Relaxed structures from a DFT study of Be on Ga's site next to F on N's site in GaN (P63mc)

They can include metastable forms and reference structures, such as a clean host or a free molecule. Learned potentials proposed many of the starting structures, and made any amorphous part.

A periodic cell (BeFGa77N77, charge +1), relaxed in HSE06:
156
Lattice="11.1469 -2.7582 5.178 -1.5924 -8.2745 10.356 6.3697 -5.5163 -10.356" pbc="T T T"
N 7.968 -6.449 -8.401
Ga 6.373 -7.359 -7.772
N 6.376 -7.35 -5.815
N 9.569 -7.356 -5.811
N 12.779 -7.347 -5.806
N 4.782 -4.594 -5.83
Ga 6.389 -9.183 -5.211
Ga 4.78 -6.429 -5.192
Ga 7.974 -6.43 -5.189
Ga 11.168 -6.442 -5.177
N 6.379 -9.18 -3.225
N 9.551 -9.195 -3.223
N 12.738 -9.196 -3.225
N 15.924 -9.206 -3.222
N 4.776 -6.429 -3.231
N 7.966 -6.43 -3.23
N 11.15 -6.436 -3.224
N 3.182 -3.674 -3.23
N 6.37 -3.674 -3.232
Ga 4.775 -10.104 -2.849
Ga 7.97 -10.122 -2.6
Ga 11.148 -10.116 -2.594
Ga 14.33 -10.113 -2.595
Ga 9.557 -7.353 -2.594
Ga 12.742 -7.357 -2.591
Ga 15.941 -7.356 -2.613
Ga 6.372 -7.331 -2.606
Ga 4.776 -4.584 -2.595
Ga 7.964 -4.588 -2.594
F 4.776 -9.912 -0.7
N 6.248 -12.838 -0.575
N 7.95 -10.121 -0.644
N 11.145 -10.118 -0.639
N 14.329 -10.107 -0.638
N 9.55 -7.356 -0.637
N 12.738 -7.353 -0.637
N 3.186 -7.335 -0.646
N 6.369 -7.332 -0.646
N 4.777 -4.589 -0.639
N 7.964 -4.581 -0.638
N 11.146 -4.592 -0.632
N 3.181 -1.83 -0.639
Ga 7.89 -11.972 0.012
Ga 11.12 -11.957 -0.004
Ga 14.304 -11.941 -0.034
Ga 9.574 -9.196 -0.002
Ga 12.735 -9.189 -0.005
Ga 4.776 -6.412 0.009
Ga 7.982 -6.402 0.001
Ga 11.148 -6.432 -0.002
Ga 14.335 -6.438 -0.007
Ga 3.183 -3.666 0
Ga 6.368 -3.667 0.003
Ga 1.585 -0.919 0.001
Ga 6.545 -9.079 0.057
Be 4.777 -12.383 0.154
N 4.777 -11.995 1.82
N 3.189 -9.199 1.941
N 6.364 -9.198 1.94
N 9.548 -9.196 1.949
N 9.562 -14.715 1.956
N 7.957 -11.955 1.957
N 11.143 -11.954 1.952
N 14.318 -11.938 1.951
N 12.733 -9.191 1.951
N 1.597 -6.444 1.95
N 4.777 -6.436 1.954
N 7.959 -6.436 1.952
N 11.141 -6.435 1.951
N 3.187 -3.681 1.953
N 6.373 -3.677 1.955
N 9.559 -3.663 1.968
Ga 4.777 -10.181 2.524
Ga 6.352 -12.874 2.563
Ga 9.548 -12.878 2.584
Ga 12.726 -12.88 2.577
Ga 7.971 -10.128 2.597
Ga 11.144 -10.115 2.587
Ga 14.329 -10.09 2.573
Ga 9.554 -7.355 2.591
Ga 3.191 -7.347 2.606
Ga 6.365 -7.344 2.604
Ga 12.736 -7.347 2.583
Ga 1.598 -4.601 2.589
Ga 4.781 -4.59 2.593
Ga 7.967 -4.591 2.594
Ga 11.146 -4.599 2.596
Ga 3.19 -1.841 2.591
Ga 6.38 -1.839 2.597
N 6.366 -12.87 4.524
N 9.553 -12.878 4.537
N 12.749 -12.88 4.533
N 1.591 -10.111 4.544
N 4.776 -10.127 4.491
N 7.961 -10.115 4.54
N 11.148 -10.117 4.542
N 3.183 -7.357 4.548
N 6.368 -7.357 4.544
N 9.553 -7.36 4.544
N 12.739 -7.346 4.538
N 1.6 -4.605 4.546
N 4.784 -4.596 4.544
N 7.97 -4.595 4.546
N 11.147 -4.609 4.546
N 14.452 -15.596 4.604
Ga 12.809 -14.729 5.193
Ga 4.778 -11.954 5.169
Ga 7.956 -11.959 5.169
Ga 11.123 -11.958 5.177
Ga 14.154 -11.839 5.237
Ga 3.194 -9.203 5.168
Ga 6.359 -9.203 5.164
Ga 9.55 -9.195 5.181
Ga 12.72 -9.165 5.178
Ga 1.585 -6.445 5.192
Ga 4.776 -6.435 5.184
Ga 7.964 -6.436 5.183
Ga 11.142 -6.437 5.183
Ga 3.193 -3.677 5.177
Ga 6.378 -3.674 5.179
Ga 9.564 -3.677 5.18
N 12.744 -14.712 7.138
N 7.964 -11.954 7.123
N 11.15 -11.957 7.127
N 3.186 -9.196 7.122
N 6.363 -9.199 7.118
N 9.554 -9.197 7.135
N 4.766 -6.439 7.135
N 7.956 -6.442 7.139
N 11.147 -6.446 7.139
N 1.569 -6.444 7.15
Ga 9.552 -12.872 7.77
Ga 12.728 -12.886 7.78
Ga 1.589 -10.107 7.763
Ga 4.775 -10.111 7.768
Ga 7.955 -10.116 7.757
Ga 11.148 -10.118 7.764
Ga -0.027 -7.351 7.831
Ga 3.172 -7.36 7.771
Ga 6.359 -7.363 7.761
Ga 9.551 -7.359 7.769
N 4.776 -10.105 9.723
N 7.958 -10.112 9.713
N 11.148 -10.117 9.717
N 6.351 -7.36 9.721
N 9.551 -7.353 9.741
N 3.144 -7.348 9.725
Ga 9.553 -9.214 10.332
Ga 11.146 -11.95 10.369
Ga 7.965 -11.942 10.368
Ga 3.179 -9.19 10.358
Ga 6.372 -9.199 10.367
N 11.14 -11.938 12.323
N 6.391 -9.2 12.327
N 9.553 -9.189 12.305
Ga 7.985 -10.108 13.009

A periodic cell (BeFGa77N77, charge -1), relaxed in HSE06:
156
Lattice="11.1469 -2.7582 5.178 -1.5924 -8.2745 10.356 6.3697 -5.5163 -10.356" pbc="T T T"
N 7.973 -6.449 -8.362
Ga 6.377 -7.346 -7.77
N 6.365 -7.363 -5.807
N 9.552 -7.363 -5.798
N 12.723 -7.351 -5.81
N 4.78 -4.591 -5.84
Ga 6.369 -9.199 -5.163
Ga 9.557 -9.2 -5.165
Ga 4.778 -6.428 -5.189
Ga 7.955 -6.43 -5.192
Ga 11.138 -6.438 -5.168
N 6.358 -9.222 -3.207
N 9.54 -9.217 -3.209
N 12.736 -9.193 -3.222
N 15.931 -9.185 -3.224
N 4.777 -6.443 -3.229
N 7.954 -6.448 -3.228
N 11.133 -6.444 -3.213
N 3.189 -3.682 -3.236
N 6.37 -3.685 -3.231
Ga 7.948 -10.144 -2.55
Ga 11.147 -10.121 -2.584
Ga 14.341 -10.1 -2.596
Ga 6.364 -7.377 -2.584
Ga 9.542 -7.372 -2.582
Ga 12.734 -7.355 -2.583
Ga 15.949 -7.327 -2.641
Ga 4.781 -4.606 -2.588
Ga 7.96 -4.61 -2.59
Ga 4.748 -10.128 -2.541
F 5.652 -12.447 -0.951
N 7.931 -10.258 -0.607
N 4.687 -10.149 -0.598
N 11.147 -10.122 -0.632
N 14.33 -10.106 -0.638
N 6.372 -7.419 -0.63
N 9.543 -7.4 -0.627
N 12.732 -7.356 -0.63
N 3.169 -7.342 -0.635
N 4.804 -4.638 -0.635
N 7.975 -4.626 -0.633
N 11.14 -4.609 -0.635
N 3.27 -1.916 -0.648
Ga 7.935 -12.215 0.028
Ga 11.18 -11.96 0.003
Ga 14.346 -11.945 0.001
Be 4.506 -11.795 -0.014
Ga 6.327 -9.301 -0.003
Ga 9.513 -9.263 0.002
Ga 12.733 -9.194 0.001
Ga 4.789 -6.473 -0.002
Ga 7.953 -6.473 0.002
Ga 11.132 -6.452 0.007
Ga 14.335 -6.442 -0.012
Ga 3.212 -3.711 0.004
Ga 6.386 -3.702 0.001
Ga 9.555 -3.681 0.011
Ga 1.805 -0.768 0.027
N 4.758 -11.942 1.793
N 9.563 -14.719 1.954
N 7.975 -11.954 1.993
N 11.145 -11.949 1.957
N 14.325 -11.947 1.953
N 3.166 -9.185 1.959
N 6.367 -9.203 1.953
N 9.552 -9.19 1.956
N 12.734 -9.189 1.955
N 1.589 -6.43 1.957
N 4.781 -6.443 1.954
N 7.965 -6.433 1.957
N 11.151 -6.416 1.963
N 3.197 -3.687 1.961
N 6.38 -3.683 1.957
N 9.567 -3.656 1.967
Ga 6.331 -12.851 2.528
Ga 4.768 -10.149 2.534
Ga 9.555 -12.879 2.598
Ga 12.733 -12.866 2.595
Ga 7.96 -10.121 2.581
Ga 11.141 -10.112 2.59
Ga 14.327 -10.111 2.59
Ga 3.185 -7.356 2.586
Ga 6.374 -7.368 2.581
Ga 9.561 -7.349 2.589
Ga 12.742 -7.348 2.59
Ga 1.594 -4.589 2.589
Ga 4.788 -4.604 2.593
Ga 7.979 -4.589 2.598
Ga 11.16 -4.573 2.623
Ga 3.192 -1.842 2.601
Ga 6.374 -1.84 2.593
N 6.351 -12.865 4.516
N 12.702 -12.85 4.545
N 1.589 -10.113 4.541
N 4.777 -10.117 4.512
N 7.967 -10.098 4.543
N 11.138 -10.1 4.545
N 3.192 -7.353 4.542
N 6.385 -7.343 4.537
N 9.583 -7.316 4.544
N 12.744 -7.344 4.542
N 1.595 -4.598 4.546
N 4.789 -4.595 4.548
N 8.005 -4.563 4.549
N 14.32 -15.533 4.579
N 9.544 -12.875 4.552
N 11.248 -4.492 4.566
Ga 12.72 -14.692 5.182
Ga 4.773 -11.95 5.167
Ga 7.945 -11.95 5.154
Ga 11.125 -11.94 5.181
Ga 14.304 -11.944 5.18
Ga 3.192 -9.2 5.163
Ga 6.365 -9.19 5.157
Ga 9.556 -9.165 5.173
Ga 12.73 -9.18 5.178
Ga 1.601 -6.436 5.163
Ga 4.789 -6.435 5.176
Ga 7.981 -6.407 5.169
Ga 11.185 -6.359 5.172
Ga 6.39 -3.67 5.178
Ga 9.619 -3.586 5.177
N 12.719 -14.702 7.139
N 7.951 -11.959 7.116
N 11.13 -11.947 7.137
N 3.195 -9.204 7.116
N 6.366 -9.191 7.114
N 9.55 -9.185 7.128
N 1.589 -6.456 7.134
N 4.779 -6.439 7.126
N 7.962 -6.424 7.122
N 11.156 -6.425 7.124
Ga -0.054 -7.327 7.584
Ga 7.953 -10.118 7.742
Ga 9.56 -7.336 7.746
Ga 9.539 -12.875 7.764
Ga 12.729 -12.868 7.764
Ga 1.613 -10.121 7.775
Ga 4.786 -10.122 7.763
Ga 11.142 -10.108 7.761
Ga 3.199 -7.374 7.777
Ga 6.378 -7.354 7.762
N 4.817 -10.145 9.715
N 7.958 -10.13 9.691
N 11.144 -10.114 9.721
N 3.287 -7.396 9.709
N 6.404 -7.361 9.715
N 9.562 -7.339 9.694
Ga 11.142 -11.965 10.34
Ga 3.229 -9.225 10.349
Ga 9.527 -9.177 10.299
Ga 6.385 -9.199 10.356
N 9.507 -9.168 12.223
N 11.158 -11.944 12.31
N 6.366 -9.188 12.308
Ga 7.961 -10.082 12.992

A periodic cell (BeFGa77N77, charge +1), relaxed in DD-r2SCAN (18.4% exact exchange):
156
Lattice="11.0986 -2.7462 5.1569 -1.5855 -8.2385 10.3138 6.342 -5.4924 -10.3138" pbc="T T T"
N 7.933 -6.419 -8.367
Ga 6.345 -7.327 -7.74
N 6.348 -7.318 -5.791
N 9.527 -7.324 -5.788
N 12.722 -7.315 -5.783
N 4.761 -4.574 -5.806
Ga 6.36 -9.143 -5.187
Ga 4.759 -6.4 -5.17
Ga 7.939 -6.401 -5.167
Ga 11.119 -6.413 -5.156
N 9.51 -9.155 -3.21
N 12.682 -9.155 -3.211
N 15.855 -9.165 -3.209
N 6.35 -9.141 -3.21
N 4.755 -6.4 -3.218
N 7.931 -6.402 -3.217
N 11.102 -6.408 -3.211
N 3.168 -3.657 -3.217
N 6.342 -3.657 -3.218
Ga 4.754 -10.06 -2.829
Ga 7.936 -10.078 -2.589
Ga 11.1 -10.071 -2.582
Ga 14.268 -10.069 -2.583
Ga 6.345 -7.298 -2.595
Ga 9.516 -7.32 -2.583
Ga 12.687 -7.325 -2.58
Ga 15.872 -7.323 -2.602
Ga 4.755 -4.564 -2.584
Ga 7.929 -4.568 -2.583
F 4.756 -9.869 -0.7
N 6.224 -12.782 -0.575
N 7.915 -10.077 -0.642
N 11.097 -10.074 -0.636
N 14.266 -10.063 -0.634
N 3.173 -7.304 -0.643
N 6.34 -7.301 -0.643
N 9.508 -7.324 -0.635
N 12.682 -7.321 -0.634
N 4.756 -4.569 -0.636
N 7.929 -4.562 -0.635
N 11.097 -4.572 -0.629
N 3.167 -1.821 -0.636
Ga 7.857 -11.919 0.012
Ga 11.072 -11.905 -0.003
Ga 14.243 -11.889 -0.032
Ga 9.532 -9.155 -0.001
Ga 12.68 -9.149 -0.004
Ga 4.756 -6.384 0.01
Ga 7.946 -6.375 0.002
Ga 11.099 -6.404 -0.001
Ga 14.273 -6.41 -0.007
Ga 3.169 -3.65 0
Ga 6.341 -3.65 0.003
Ga 1.579 -0.914 0.001
Ga 6.512 -9.042 0.056
Be 4.756 -12.324 0.152
N 4.757 -11.94 1.816
N 9.521 -14.651 1.948
N 7.923 -11.903 1.949
N 11.095 -11.902 1.944
N 14.256 -11.887 1.945
N 3.176 -9.159 1.933
N 6.335 -9.158 1.931
N 9.507 -9.156 1.941
N 12.678 -9.151 1.943
N 1.591 -6.415 1.942
N 4.756 -6.407 1.946
N 7.924 -6.408 1.944
N 11.093 -6.407 1.943
N 3.173 -3.665 1.945
N 6.345 -3.66 1.947
N 9.517 -3.648 1.959
Ga 4.756 -10.135 2.516
Ga 6.325 -12.817 2.554
Ga 9.507 -12.821 2.574
Ga 12.671 -12.824 2.567
Ga 7.935 -10.084 2.587
Ga 11.095 -10.07 2.577
Ga 14.267 -10.046 2.563
Ga 3.177 -7.315 2.595
Ga 6.337 -7.312 2.593
Ga 9.512 -7.322 2.581
Ga 12.681 -7.314 2.573
Ga 1.591 -4.581 2.58
Ga 4.76 -4.57 2.583
Ga 7.932 -4.571 2.584
Ga 11.097 -4.579 2.586
Ga 3.176 -1.833 2.58
Ga 6.352 -1.83 2.587
N 6.338 -12.814 4.506
N 9.512 -12.821 4.519
N 12.694 -12.824 4.515
N 1.584 -10.066 4.526
N 4.756 -10.082 4.474
N 7.926 -10.071 4.521
N 11.1 -10.073 4.524
N 3.169 -7.325 4.529
N 6.341 -7.325 4.526
N 9.511 -7.327 4.525
N 12.684 -7.314 4.52
N 1.593 -4.585 4.528
N 4.763 -4.576 4.526
N 7.935 -4.574 4.527
N 11.099 -4.588 4.528
N 14.385 -15.528 4.583
Ga 4.757 -11.901 5.149
Ga 7.922 -11.906 5.149
Ga 3.18 -9.163 5.148
Ga 6.332 -9.163 5.144
Ga 12.752 -14.665 5.172
Ga 11.075 -11.906 5.157
Ga 14.097 -11.791 5.214
Ga 9.508 -9.155 5.16
Ga 12.665 -9.126 5.157
Ga 1.579 -6.417 5.171
Ga 4.755 -6.406 5.163
Ga 7.929 -6.408 5.162
Ga 11.094 -6.408 5.162
Ga 3.179 -3.661 5.157
Ga 6.35 -3.658 5.158
Ga 9.522 -3.66 5.16
N 12.688 -14.648 7.109
N 7.929 -11.901 7.094
N 11.102 -11.904 7.098
N 3.172 -9.155 7.094
N 6.336 -9.158 7.09
N 9.513 -9.157 7.106
N 1.562 -6.415 7.12
N 4.746 -6.411 7.106
N 7.922 -6.413 7.11
N 11.098 -6.418 7.11
Ga 9.511 -12.816 7.738
Ga 12.673 -12.829 7.748
Ga 1.583 -10.063 7.732
Ga 4.754 -10.067 7.737
Ga 7.921 -10.072 7.727
Ga 11.1 -10.073 7.733
Ga 3.159 -7.327 7.74
Ga 6.332 -7.331 7.731
Ga 9.51 -7.326 7.738
Ga -0.026 -7.319 7.798
N 4.755 -10.061 9.683
N 7.923 -10.068 9.674
N 11.099 -10.073 9.678
N 3.131 -7.315 9.685
N 6.324 -7.327 9.682
N 9.509 -7.32 9.701
Ga 7.931 -11.89 10.326
Ga 11.098 -11.898 10.327
Ga 6.344 -9.158 10.325
Ga 9.511 -9.173 10.291
Ga 3.166 -9.149 10.317
N 11.091 -11.886 12.273
N 6.363 -9.16 12.276
N 9.511 -9.148 12.257
Ga 7.95 -10.064 12.956

A periodic cell (BeFGa77N77, charge -1), relaxed in DD-r2SCAN (18.4% exact exchange):
156
Lattice="11.0986 -2.7462 5.1569 -1.5855 -8.2385 10.3138 6.342 -5.4924 -10.3138" pbc="T T T"
N 7.937 -6.421 -8.323
Ga 6.347 -7.313 -7.736
N 6.335 -7.329 -5.781
N 9.509 -7.331 -5.772
N 12.666 -7.318 -5.785
N 4.757 -4.569 -5.815
Ga 4.755 -6.398 -5.166
Ga 7.918 -6.401 -5.168
Ga 6.339 -9.157 -5.141
Ga 9.514 -9.159 -5.142
Ga 11.088 -6.409 -5.145
N 6.329 -9.181 -3.193
N 9.495 -9.176 -3.194
N 12.678 -9.152 -3.208
N 15.859 -9.144 -3.209
N 4.754 -6.413 -3.215
N 7.918 -6.419 -3.213
N 11.083 -6.415 -3.198
N 3.173 -3.664 -3.221
N 6.34 -3.668 -3.216
Ga 11.096 -10.075 -2.571
Ga 14.276 -10.054 -2.584
Ga 6.334 -7.344 -2.572
Ga 9.499 -7.34 -2.569
Ga 12.677 -7.322 -2.571
Ga 15.879 -7.295 -2.629
Ga 4.758 -4.584 -2.576
Ga 7.923 -4.588 -2.578
Ga 4.725 -10.081 -2.532
Ga 7.911 -10.1 -2.537
F 5.627 -12.39 -0.969
N 7.892 -10.218 -0.601
N 4.666 -10.101 -0.597
N 11.096 -10.077 -0.628
N 14.265 -10.06 -0.635
N 6.343 -7.385 -0.626
N 9.499 -7.369 -0.622
N 3.153 -7.308 -0.631
N 12.674 -7.322 -0.626
N 4.781 -4.616 -0.631
N 7.939 -4.605 -0.629
N 11.089 -4.589 -0.631
N 3.253 -1.905 -0.643
Ga 7.892 -12.17 0.035
Ga 11.127 -11.906 0.005
Ga 14.281 -11.891 0.002
Be 4.488 -11.744 -0.016
Ga 6.298 -9.259 -0.001
Ga 9.468 -9.224 0.005
Ga 12.675 -9.153 0.003
Ga 4.766 -6.444 0
Ga 7.917 -6.444 0.004
Ga 11.081 -6.423 0.009
Ga 14.271 -6.412 -0.01
Ga 3.195 -3.692 0.006
Ga 6.356 -3.685 0.003
Ga 9.511 -3.663 0.012
Ga 1.8 -0.754 0.034
N 4.739 -11.891 1.788
N 9.519 -14.654 1.947
N 14.259 -11.892 1.945
N 6.338 -9.161 1.946
N 9.508 -9.148 1.95
N 12.676 -9.146 1.948
N 1.58 -6.401 1.95
N 4.759 -6.414 1.947
N 7.939 -11.9 1.99
N 11.095 -11.895 1.95
N 3.151 -9.145 1.952
N 7.929 -6.403 1.95
N 11.101 -6.385 1.957
N 3.181 -3.67 1.955
N 6.35 -3.665 1.95
N 9.524 -3.639 1.96
Ga 6.303 -12.795 2.523
Ga 4.746 -10.104 2.525
Ga 9.512 -12.822 2.59
Ga 12.675 -12.808 2.586
Ga 7.924 -10.075 2.573
Ga 11.091 -10.066 2.581
Ga 14.262 -10.065 2.581
Ga 3.17 -7.323 2.577
Ga 6.345 -7.334 2.572
Ga 9.518 -7.315 2.581
Ga 12.685 -7.314 2.581
Ga 1.586 -4.568 2.58
Ga 4.766 -4.583 2.584
Ga 7.943 -4.568 2.589
Ga 11.11 -4.55 2.615
Ga 3.177 -1.834 2.594
Ga 6.344 -1.831 2.585
N 6.322 -12.808 4.501
N 9.502 -12.818 4.536
N 12.645 -12.793 4.528
N 1.58 -10.068 4.524
N 4.754 -10.072 4.495
N 7.931 -10.052 4.527
N 11.087 -10.054 4.528
N 3.176 -7.32 4.525
N 6.356 -7.309 4.519
N 9.541 -7.281 4.527
N 12.687 -7.31 4.525
N 1.586 -4.577 4.529
N 4.766 -4.573 4.531
N 7.969 -4.541 4.532
N 14.255 -15.466 4.559
N 11.202 -4.466 4.55
Ga 4.751 -11.897 5.148
Ga 7.909 -11.896 5.135
Ga 3.176 -9.159 5.144
Ga 6.336 -9.148 5.138
Ga 1.592 -6.407 5.144
Ga 7.944 -6.377 5.15
Ga 12.663 -14.627 5.162
Ga 11.075 -11.886 5.162
Ga 14.24 -11.89 5.16
Ga 9.513 -9.123 5.153
Ga 12.673 -9.138 5.158
Ga 4.766 -6.405 5.157
Ga 11.136 -6.326 5.153
Ga 6.36 -3.653 5.159
Ga 9.577 -3.569 5.157
N 12.662 -14.637 7.111
N 7.915 -11.906 7.088
N 11.08 -11.894 7.11
N 3.179 -9.162 7.088
N 6.335 -9.15 7.086
N 9.507 -9.143 7.101
N 1.578 -6.428 7.106
N 4.755 -6.41 7.098
N 7.925 -6.395 7.094
N 11.106 -6.395 7.096
Ga -0.062 -7.29 7.547
Ga 9.496 -12.818 7.734
Ga 12.672 -12.81 7.734
Ga 1.603 -10.075 7.746
Ga 4.763 -10.076 7.733
Ga 7.916 -10.073 7.711
Ga 11.092 -10.062 7.731
Ga 3.182 -7.341 7.747
Ga 6.347 -7.321 7.732
Ga 9.516 -7.302 7.715
N 4.795 -10.1 9.676
N 7.92 -10.085 9.65
N 11.093 -10.068 9.682
N 3.269 -7.363 9.672
N 6.373 -7.327 9.676
N 9.518 -7.304 9.654
Ga 11.092 -11.912 10.299
Ga 3.214 -9.185 10.309
Ga 6.355 -9.158 10.315
Ga 9.481 -9.134 10.254
N 9.458 -9.123 12.168
N 11.107 -11.888 12.261
N 6.335 -9.146 12.258
Ga 7.923 -10.037 12.938

A periodic cell (BeFGa77N77, charge +1), relaxed in r2SCAN:
156
Lattice="11.1433 -2.7573 5.1844 -1.5919 -8.2718 10.3687 6.3676 -5.5145 -10.3687" pbc="T T T"
N 7.965 -6.445 -8.412
Ga 6.371 -7.356 -7.78
N 9.565 -7.353 -5.819
N 6.374 -7.348 -5.823
N 12.774 -7.344 -5.814
N 4.781 -4.592 -5.837
Ga 6.385 -9.18 -5.214
Ga 4.778 -6.426 -5.197
Ga 7.971 -6.427 -5.193
Ga 11.164 -6.439 -5.182
N 6.376 -9.177 -3.229
N 9.548 -9.192 -3.228
N 12.733 -9.192 -3.229
N 15.919 -9.202 -3.227
N 4.774 -6.426 -3.236
N 7.963 -6.428 -3.235
N 11.146 -6.434 -3.229
N 3.181 -3.672 -3.235
N 6.368 -3.672 -3.236
Ga 4.773 -10.101 -2.842
Ga 7.968 -10.119 -2.602
Ga 11.144 -10.112 -2.595
Ga 14.326 -10.109 -2.596
Ga 12.738 -7.354 -2.592
Ga 15.937 -7.352 -2.615
Ga 6.37 -7.328 -2.608
Ga 9.554 -7.35 -2.596
Ga 4.775 -4.582 -2.596
Ga 7.961 -4.587 -2.596
F 4.775 -9.922 -0.701
N 6.246 -12.831 -0.578
N 7.948 -10.119 -0.646
N 11.142 -10.114 -0.641
N 14.324 -10.103 -0.639
N 9.547 -7.354 -0.639
N 12.734 -7.351 -0.639
N 3.186 -7.333 -0.647
N 6.365 -7.33 -0.648
N 4.775 -4.587 -0.641
N 7.961 -4.58 -0.639
N 11.142 -4.59 -0.633
N 3.18 -1.828 -0.641
Ga 7.888 -11.968 0.013
Ga 11.117 -11.953 -0.002
Ga 14.301 -11.937 -0.032
Ga 9.57 -9.192 0
Ga 12.731 -9.186 -0.003
Ga 4.775 -6.41 0.011
Ga 7.979 -6.401 0.003
Ga 11.145 -6.43 0
Ga 14.33 -6.436 -0.006
Ga 3.182 -3.665 0.002
Ga 6.366 -3.665 0.004
Ga 1.585 -0.917 0.002
Ga 6.541 -9.078 0.058
Be 4.775 -12.369 0.151
N 4.776 -11.989 1.82
N 3.188 -9.196 1.943
N 6.361 -9.194 1.942
N 9.559 -14.71 1.957
N 7.955 -11.951 1.959
N 11.14 -11.95 1.954
N 14.313 -11.935 1.954
N 9.546 -9.193 1.951
N 12.729 -9.188 1.953
N 1.596 -6.441 1.952
N 4.775 -6.433 1.956
N 7.956 -6.433 1.954
N 11.138 -6.433 1.952
N 3.186 -3.679 1.955
N 6.371 -3.675 1.956
N 9.556 -3.662 1.969
Ga 4.775 -10.177 2.528
Ga 6.35 -12.868 2.569
Ga 9.545 -12.873 2.588
Ga 12.722 -12.876 2.582
Ga 7.968 -10.125 2.602
Ga 11.141 -10.111 2.592
Ga 14.324 -10.087 2.578
Ga 9.551 -7.352 2.596
Ga 3.19 -7.344 2.61
Ga 6.363 -7.341 2.608
Ga 12.732 -7.344 2.588
Ga 1.597 -4.599 2.594
Ga 4.779 -4.588 2.597
Ga 7.964 -4.589 2.598
Ga 11.142 -4.597 2.6
Ga 3.189 -1.84 2.595
Ga 6.377 -1.838 2.602
N 6.364 -12.866 4.53
N 9.551 -12.873 4.542
N 12.744 -12.876 4.538
N 1.59 -10.107 4.549
N 4.775 -10.123 4.495
N 7.959 -10.112 4.544
N 11.145 -10.114 4.547
N 6.366 -7.354 4.549
N 9.55 -7.357 4.548
N 12.735 -7.344 4.543
N 4.783 -4.594 4.549
N 14.447 -15.587 4.608
N 3.182 -7.354 4.552
N 1.599 -4.603 4.551
N 7.967 -4.592 4.55
N 11.143 -4.606 4.551
Ga 12.804 -14.725 5.2
Ga 7.954 -11.955 5.178
Ga 11.12 -11.954 5.185
Ga 4.776 -11.949 5.177
Ga 14.151 -11.838 5.244
Ga 3.193 -9.2 5.175
Ga 6.358 -9.2 5.171
Ga 9.547 -9.191 5.188
Ga 12.716 -9.163 5.186
Ga 1.585 -6.443 5.199
Ga 4.774 -6.432 5.191
Ga 7.961 -6.433 5.19
Ga 11.139 -6.434 5.19
Ga 3.192 -3.676 5.185
Ga 6.376 -3.672 5.187
Ga 9.56 -3.673 5.188
N 12.74 -14.708 7.146
N 11.146 -11.952 7.135
N 7.961 -11.949 7.131
N 3.185 -9.192 7.13
N 6.361 -9.195 7.126
N 9.551 -9.194 7.142
N 4.765 -6.437 7.142
N 7.954 -6.439 7.146
N 11.143 -6.443 7.147
N 1.569 -6.441 7.157
Ga 9.549 -12.868 7.781
Ga 12.723 -12.881 7.79
Ga 1.589 -10.103 7.774
Ga 4.773 -10.108 7.779
Ga 7.953 -10.112 7.769
Ga 11.144 -10.114 7.776
Ga 3.172 -7.357 7.782
Ga 6.357 -7.36 7.773
Ga 9.548 -7.356 7.779
Ga -0.025 -7.348 7.841
N 4.775 -10.101 9.734
N 7.955 -10.109 9.725
N 11.144 -10.113 9.728
N 6.35 -7.357 9.732
N 3.144 -7.345 9.736
N 9.548 -7.35 9.75
Ga 9.549 -9.21 10.347
Ga 7.963 -11.938 10.382
Ga 11.142 -11.946 10.384
Ga 3.179 -9.186 10.373
Ga 6.37 -9.195 10.381
N 11.136 -11.934 12.337
N 6.388 -9.197 12.341
N 9.55 -9.187 12.321
Ga 7.981 -10.104 13.027
